BLYP gives the Ta_W defect in W2Mo [I4/mmm] (1 in 18) a density of states within about 0.4 eV of the Fermi level of 0.550 states/eV per atom.

GGA-PBE gives P substituting for C (next to 3 Ta and 3 Ti) in TiTaNbC3 [P3m1] (8.33% P) a density of states within about 0.4 eV of the Fermi level of 0.336 states/eV per atom.

SCAN predicts that the P_Si defect (site 5 of 5) in ordered Sn0.375Si0.625 [P3m1] (20% P) has a density of states within about 0.4 eV of the Fermi level of 0.239 states/eV per atom.

AM05 predicts that Nb3Au [Pm-3n] has a density of states within about 0.4 eV of the Fermi level of 1.178 states/eV per atom.

GGA-PBE predicts that the Ta_Ti defect in rock salt titanium(IV) carbide [Fm-3m] (1 in 16) has a density of states within about 0.4 eV of the Fermi level of 0.177 states/eV per atom.

GFN1-xTB (tight binding) gives the Ge_P defect in B3N2P [P3m1] (1 in 4) a density of states within about 0.4 eV of the Fermi level of 0.049 states/eV per atom.

LDA gives ordered HfSSe0.5Te0.5 [P3m1] a density of states within about 0.4 eV of the Fermi level of 0.203 states/eV per atom.

GGA-PBEsol predicts that bct indium metal has a density of states within about 0.4 eV of the Fermi level of 0.424 states/eV per atom.

GGA-PBEsol predicts that the neutral Ti_Pt defect (site 3 of 7) in TiPt7Si8 [Pm] (32-atom cell) has a density of states within about 0.4 eV of the Fermi level of 0.365 states/eV per atom.

r²SCAN predicts that Ge substituting for C in Hf2TiCN2 [P3m1] (1 in 4) has a density of states within about 0.4 eV of the Fermi level of 0.285 states/eV per atom.

rev-vdW-DF2 predicts that the Ta_Nb defect (site 4 of 4) in ordered NbS1.5Se0.5 [P3m1] (25% Ta) (remark: doubtful) has a density of states within about 0.4 eV of the Fermi level of 0.674 states/eV per atom.

PBE+D3(BJ) gives a neutral Te vacancy (site 2 of 4) in Mo3ReS4Te4 [Pm] (24-atom cell) a density of states within about 0.4 eV of the Fermi level of 0.238 states/eV per atom.

BLYP predicts that Au3CuSn4 [P2/m] has a density of states within about 0.4 eV of the Fermi level of 0.348 states/eV per atom.

GGA-PBEsol gives ZrTi2FeNi2 [P21/m] a density of states within about 0.4 eV of the Fermi level of 0.762 states/eV per atom.

SCAN predicts that the Si_As defect in trirubidium arsenide [P63/mmc] (1 in 6) (remark: doubtful) has a density of states within about 0.4 eV of the Fermi level of 0.289 states/eV per atom.

GGA-PBEsol predicts that the Cd_Al defect (site 2 of 2) in ordered Ga0.25Al0.75As [P-3m1] (1 in 12) has a density of states within about 0.4 eV of the Fermi level of 0.339 states/eV per atom.

GGA-PBE predicts that LiCd5Ag6Sn4 [Fmm2] has a density of states within about 0.4 eV of the Fermi level of 0.343 states/eV per atom and an energy of mixing from Li3Ag3Sn2 and Cd3Ag3Sn2 in the Pmm2 structure of -0.137 meV/atom.

GGA-PBE gives Co3Ni3Cd2N2 [Pmmm] a density of states within about 0.4 eV of the Fermi level of 0.825 states/eV per atom, a spin polarisation near the Fermi level of -34.89 % and a largest spin moment on one atom of 1.002 μB.

GGA-PBE predicts that the neutral v_S defect in HfSTe [P3m1] (27-atom cell) (remark: doubtful) has a density of states within about 0.4 eV of the Fermi level of 0.356 states/eV per atom.

r²SCAN predicts that Th2GaH4 [I4/mcm] has a density of states within about 0.4 eV of the Fermi level of 0.224 states/eV per atom.

LDA gives the Bi_Ti defect in TiMoS2Se2 [P3m1] (1 in 4) a density of states within about 0.4 eV of the Fermi level of 0.324 states/eV per atom.

GGA-PBE gives Mg7V [Fm-3m] (remark: not the ground state) a density of states within about 0.4 eV of the Fermi level of 0.666 states/eV per atom, a spin polarisation near the Fermi level of 1.66 % and a largest spin moment on one atom of 2.462 μB.

MS2 gives Ta substituting for Zr (site 2 of 2) in Zr2Ti2Mg3Cd [I4mm] (25% Ta) a density of states within about 0.4 eV of the Fermi level of 0.684 states/eV per atom.

r²SCAN gives the Cd_In defect (site 1 of 2) in ordered In0.75Ga0.25Te [P-1] (1 in 12) a density of states within about 0.4 eV of the Fermi level of 0.376 states/eV per atom.

r²SCAN gives Sn2Si4C5Ge [Pm] a density of states within about 0.4 eV of the Fermi level of 0.090 states/eV per atom.

GGA-PBEsol gives TiCo2InN [P4/mmm] a density of states within about 0.4 eV of the Fermi level of 0.850 states/eV per atom, a spin polarisation near the Fermi level of -18.53 %, a highest zone-centre vibration of the computed cell of 695.0 cm⁻¹, a largest spin moment on one atom of 0.930 μB and an energy of mixing from Ti3InN and Co3InN in the Pm-3m structure of 3.398 meV/atom.

BLYP predicts that Sn2PbSiGe4 [Pm] has a density of states within about 0.4 eV of the Fermi level of 0.114 states/eV per atom.

LDA gives YNi5 [P6/mmm] a density of states within about 0.4 eV of the Fermi level of 1.133 states/eV per atom, a spin polarisation near the Fermi level of -13.95 % and a largest spin moment on one atom of 0.196 μB.

GGA-PBE predicts that TiTaNb4N6 [P3m1] has a density of states within about 0.4 eV of the Fermi level of 0.288 states/eV per atom.

WC predicts that the Pb_As defect (next to 3 Fe and 1 Zn) in Na4Fe3ZnAs4 [Pmm2] (25% Pb) has a density of states within about 0.4 eV of the Fermi level of 0.635 states/eV per atom, a spin polarisation near the Fermi level of -28.22 %, a net spin moment of the cell of 7.765 μB and a largest spin moment on one atom of 2.522 μB.

optB86b-vdW gives the Pb_Mg defect in MgAl3B8 [P6/mmm] (1 in 4) (remark: doubtful: the k-mesh, or the interpolation on it, may be too coarse) a density of states within about 0.4 eV of the Fermi level of 0.128 states/eV per atom.

WC gives a sheet of Nb3SnSe2S6 a density of states within about 0.4 eV of the Fermi level of 0.436 states/eV per atom.